When Ca2Pd8As in Amm2 is calculated with r2SCAN meta-GGA, the resistivity–mean free path product along the worst axis is 35.0 ×10⁻¹⁶ Ω m².